A Ga atom (bonded to 4 O; 2.61 Å from the defect) at interstitial H (charge -1; as H on metal; nearest metals In at 1.8 Å, Ga at 2.1 Å, Ga at 2.6 Å, Ga at 2.8 Å and Ga at 2.8 Å) in amorphous InGaZnO4 (cooled at 3 K/ps) was studied in r²SCAN (remark: not checked against measurements; a learned potential made the glass; usually not the lowest form at this charge; includes a lasting rearrangement of the glass; without the cell's charged background, about 0.2 eV higher per unit of positive charge; with the core hole its sign may differ), where its initial-state Ga 1s binding-energy shift (relative to its element's mean in the defect-free film) equals -0.05 eV and its initial-state Ga 1s binding-energy shift (relative to the same atom without the defect) equals -0.18 eV.
A complex of a W-on-Hf substitution and an O vacancy in monoclinic HfO₂ (lowest formation energy configuration for each q) was studied in DD-r²SCAN (remark: not checked against measurements), where its relaxation volume (charge +1, Fermi level at the valence band top) equals -5.4 Å³ and its relaxation volume (charge +1, Fermi level at the conduction band bottom) equals -4.1 Å³.
Within r²SCAN+SOC, HfSb2 (Pnnm) (r2SCAN structure, axes c < a < b) is found to have a mean Fermi velocity of 3.96 ×10⁵ m/s.
Within r²SCAN molecular dynamics, the recoil ejection of H from the surface of Si(111), with one CH3 on each top Si atom (5.272 eV H recoil perpendicular to and away from the surface, outermost site, 1 H–C surface bond, cell area 1.15 nm², 0 K, one run) is found to have a force pulling the H back (at 1.75 fs) of 3.44 eV/Å, a force pulling the H back (at 3.84 fs) of 3.77 eV/Å, a force pulling the H back (at 6.77 fs) of 2.05 eV/Å, a force pulling the H back (at 13.08 fs) of 0.67 eV/Å and a force pulling the H back (at 27.53 fs) of -0.06 eV/Å.
Within optB88-vdW//r²SCAN+rVV10, the reaction Hf(NMe2)4 → C8H23HfN4* + H* (by C-H scission; Hf(NMe2)4 = tetrakis(dimethylamido)hafnium) at a full inhibitor layer of acetic acid (bound by AcOH → C2H3O2* + ½ H2; 7.4 per nm²), less one molecule per cell, on bare W(110) (1.48 nm² cell) (remark: not checked against measurements; a product has no bond to the surface, and might desorb) is found to have a reaction energy (from the separated reactants to the adsorbed products) of 0.98 eV.
An O atom (bonded to 3 In and 1 Zn; to 3 In without the defect; 2.60 Å from the defect) at interstitial H (charge -1; as H on metal; nearest metals In at 1.9 Å, In at 2.0 Å, In at 2.2 Å, Zn at 2.9 Å and In at 3.5 Å) in a-InGaZnO (In:Ga:Zn = 5:1:6) was studied in r²SCAN (remark: such values missed their lab check; a learned potential made the glass; usually not the lowest form at this charge; includes a lasting rearrangement of the glass), where its quadrupole coupling C_Q of ¹⁷O equals 1.70 MHz and its field-gradient asymmetry η equals 0.44.
A Cr-on-La substitution in A-type La₂O₃ (lowest formation energy configuration for each q) was studied in r²SCAN (remark: the supercell may bias an open shell's anisotropy; not checked against measurements), where its slope of the formation energy with tensile biaxial strain in the (001) plane (charge 0) equals 162 meV/%, its slope of the formation energy with tensile strain under uniaxial stress along [100] (charge 0, minimum over orientations) equals 17 meV/% and its slope of the formation energy with tensile strain under uniaxial stress along [100] (charge 0, maximum over orientations) equals 59 meV/%.
Within HSE06 on r²SCAN geometries, an O atom (bonded to 2 In, 1 Ga and 1 Zn at 1.86 to 2.26 Å) in a-InGaZnO (In:Ga:Zn = 1:2:1) (undefected host, quenched structure no. 2) (remark: such values missed their lab check; a learned potential made the glass) is found to have a quadrupole coupling C_Q of ¹⁷O of 3.22 MHz.
Within LAK with a full core hole on r²SCAN geometries, an O atom (of a hydroxyl; neighbours In at 2.10 Å (which has 4 O), In at 2.13 Å (5 O); H at 0.983 Å; 0.98 Å from the defect) at interstitial H (charge +1; as a hydroxyl; nearest metals In at 2.7 Å, In at 2.8 Å, In at 3.1 Å, In at 3.2 Å and In at 3.2 Å) in amorphous form of In₂O₃ (remark: such values missed their lab check; a learned potential made the glass; includes a lasting rearrangement of the glass) is found to have a shift of the onset of the O K-edge absorption (relative to the same atom without the defect) of 1.98 eV and a shift of the centroid of the O K-edge absorption (relative to the same atom without the defect) of 1.28 eV.
Within optB88-vdW//r²SCAN+rVV10, an inhibitor layer of bis(dimethylamino)dimethylsilane (bound by SiMe2(NMe2)2 → SiC6H17N2* + ½ H2) on bare Ru(0001) (1.57 nm² cell) (remark: r2SCAN+rVV10 missed its lab check on layers' densities and losses) is found to have a saturation coverage (until sites run out or further molecules gain over 1.5 eV less than the first) of 1.9 molecules per nm².
the gas-phase dissociation SiMe(NH2)3 → Si(NH2)3 + CH3 was studied in B2GP-PLYP-D3(BJ)//ωB97X-D3(BJ) (remark: not checked against measurements), where its bond dissociation energy at 0 K equals 3.93 eV.
Within rev-vdW-DF2, the Cu_Zr defect 4.6 Å beneath the Si-terminated (021) surface of ZrSi₂ (axes c < a < b, Cu relaxes off the site) is found to have a height of Cu above the clean surface's top atoms of -3.71 Å, a displacement of Cu from the lattice site of 0.98 Å, a distance from Cu to the nearest Si of 2.36 Å, a Bader charge of Cu of -0.16 e and a largest displacement of a host atom of 0.46 Å.
Within ωB97M-V//ωB97X-D3(BJ), loss of PH₃ from gas-phase CuCl(PH₃)⁺ to form CuCl⁺ (remark: not checked against measurements; the double hybrid and the other functionals disagree) is found to have a dissociation energy at 0 K of 2.43 eV.
Within binary-encounter-Bethe (BEB) theory on Hartree-Fock orbitals with an ωB97M-V threshold, gaseous CHF2Br (name: bromodifluoromethane) (remark: not checked against measurements) is found to have a total electron-impact ionization cross section at 100 eV of 7.36 Å², a total electron-impact ionization cross section at 200 eV of 6.18 Å², a total electron-impact ionization cross section at 500 eV of 3.82 Å² and a total electron-impact ionization cross section at 1000 eV of 2.37 Å².
The reaction O-[C4H12NSi]* + Ru(EtCp)2 → O-Ru(EtCp)* + [C4H12NSi]EtCp (Ru(EtCp)2 = bis(ethylcyclopentadienyl)ruthenium) at a full inhibitor layer of bis(dimethylamino)dimethylsilane (bound by SiMe2(NMe2)2 + H* → SiC4H12N* + C2H7N; 2.1 per nm²), less one molecule per cell, on a-SiO₂ with a surface OH coverage of 4.1 per nm² (cell footprint 1.45 nm²) was studied in r²SCAN+rVV10 (remark: an unconfirmed saddle; one patch of a glass that a learned potential made; the reference layer relaxed to a lower form; the slab has a lower form), where its reacting Si-C distance at the transition state equals 2.11 Å, its reacting Ru-O distance at the transition state equals 2.76 Å, its reacting Si-O distance at the transition state equals 1.92 Å, its reacting Ru-C distance at the transition state (shortest of 5) equals 2.17 Å and its reacting Ru-C distance at the transition state (longest of 5) equals 2.59 Å.
Within rev-vdW-DF2, MoO2(acac)2 adsorbed on Mo(110) (acac: acetylacetonate) (remark: this method missed its lab check; some starts fell apart, so it may be short-lived) is found to have an adsorption energy (negative if bound) of -6.00 eV and a formation energy (against Mo(s), CH4(g), H2O(g) and H2(g)) of 4.27 eV.
Within r²SCAN, nitrogen-doped diamond (Fd-3m, 1.56% of C sites substituted, 2.8×10²¹ cm⁻³) (periodic doping, neutral charge state, lattice vectors held at pristine r2SCAN values, 3m symmetry at the dopant, SOC off) (remark: not checked against measurements; one dopant per cell can't show mixed charge states) is found to have a number of free carriers per dopant in the host's bands of 0.00.
Within r²SCAN, the V_Sc–Cl complex in cubic Al₃Sc (Pm3̄m, no. 221) (Cl coordinated by 12 Al) is found to have a shortest Cl-Al distance of 2.85 Å and a distance of Cl from the nearest ideal Sc site (a vacated one) of 0.00 Å.
Within r²SCAN+rVV10, rocksalt-structured Al₀.₆₇Sc₀.₃₃N with substitutional Lu at a cation fraction of 2.08% (σ = 0, single SQS configuration, Al₃₁Sc₁₆LuN₄₈) (remark: this method missed its lab check) is found to have an energy relative to the wurtzite phase of 102.5 meV per formula unit.
a vacuum-separated HfO₂ (101) slab containing 6 cation planes and constructed from the tetragonal structure (space group P42/nmc) (indexed on a 3.6 × 3.6 × 5.2 Å cell, bare, doped with 1 Nb for Hf and 1 N for O per 45 Å² cell, dopants in the outermost cation layer) was studied in one-shot HSE06 on r²SCAN+rVV10 orbitals and geometries (remark: not checked against measurements; the doped film is only metastable), where its solution energy (taking up monoclinic NbON and giving off monoclinic HfO2) equals 0.228 eV per Nb.
Within LAK on r²SCAN geometries, an O atom (bonded to 1 In, 1 Ga and 2 Zn; 3.35 Å from the defect) at an O vacancy (charge 0; the missing O was bonded to 1 In, 1 Ga and 2 Zn; nearest metals Zn at 1.7 Å, In at 1.7 Å, Ga at 2.0 Å, Zn at 2.4 Å and Zn at 3.5 Å) in a-InGaZnO (In:Ga:Zn = 2:1:3) (remark: such values missed their lab check; a learned potential made the glass; it may ionize in a larger cell; includes a lasting rearrangement of the glass) is found to have a quadrupole coupling C_Q of ¹⁷O of -2.57 MHz.
gaseous ZrHF2⁻ (singlet, anion of: difluorohydridozirconium) was studied in ωB97X-D3(BJ), where its harmonic wavenumber (mode 1 of 6 in ascending order) equals 134 cm-1, its harmonic wavenumber (mode 2 of 6 in ascending order) equals 174 cm-1, its harmonic wavenumber (mode 3 of 6 in ascending order) equals 414 cm-1, its harmonic wavenumber (mode 4 of 6 in ascending order) equals 554 cm-1, its harmonic wavenumber (mode 5 of 6 in ascending order) equals 603 cm-1 and its harmonic wavenumber (mode 6 of 6 in ascending order) equals 1443 cm-1.
Within r²SCAN-D4/SMD//B3LYP-D4, the reaction of HF₂⁻ with Ge(GeH₃)₂(OH)-H (a germanium cluster model) in water that breaks the Ge–H bond (extra explicit waters: 3, etchant: 1 M, mechanism: associative) (remark: this method missed its lab check; ωB97M-V's barriers for Ge and SiGe are far above those from measured etch rates) is found to have a Gibbs energy barrier at 25 °C (largest rise from the reactants or any minimum reached first) of 99.2 kJ/mol and a log10 of the Eyring rate per bond in s⁻¹ (25 °C, 1 mol/L of etchant) of -4.6.
Within LAK + Landauer transport, the H-doped Σ9 (221)[11̄0] symmetric tilt grain boundary in fcc Rh (interstitial segregant, 4.62 atoms/nm² of boundary) (remark: the same calculation in r2SCAN missed its lab check on pure metals' clean boundaries; may not be converged) is found to have a specific resistance added to the clean boundary's of 0.004 fΩ m², a specific resistance of 0.401 fΩ m², a mean electron reflection probability of 47.7 % and a Landauer conductance per area of 1.190 ×10¹⁵ S/m².